Calculated properties

| Crystal | Symmetry | System | Method | Remark | Result |
|---|---|---|---|---|---|
| Cu1 P1 Sr1 | P6₃/mmc, hexagonal | Cu_P⁰ center, supercell of 24 atoms | r2SCAN | doubtful | density of states within about 0.4 eV of the Fermi energy 0.210 states/eV per atom |
| Li1 O4 Ti2 | Imm2, orthorhombic | H_O center (site 3 of 4), site fraction 1/20 | RPBE | - | density of states within about 0.4 eV of the Fermi energy 0.259 states/eV per atom |
| As2 Ga3 P1 (112̄0) | P3m1, trigonal | film 7.9 angstroms in thickness | PBE | - | ionization potential 4.97 eV |
| H4 K4 Ni1 Pt1 (110) | P4/mmm, tetragonal | film 11.4 angstroms in thickness | HSEsol | doubtful: the step to a band edge, which was taken from another method's bands, may not hold here | electron affinity (EA) 1.86 eV |
| Bi2Sb2SeTe5 | C2/m | sheet, 3 layers | rev-vdW-DF2 | - | electron affinity (EA) 4.85 eV |
| As4 Si3 | P31c, trigonal | Ga_Si center (site 2 of 2), site fraction 1/12 | r2SCAN | - | energy of substitution -0.46 eV |
| C4 Ge1 Si3 Sn2 | P3m1, trigonal | - | PBEsol | doubtful: it includes the strain energy of another functional's geometry | energy of mixing ΔE_mix (reference states: Sn₂Si₃C₅ and Sn₂Si₃Ge₅, both in space group P3m1) -29.15 meV per atom |
| Nb1 O2 S2 Ta1 | Cm, monoclinic | - | PBE+D3(BJ) | - | density of states within about 0.2 eV of the Fermi energy 0.428 states/eV per atom |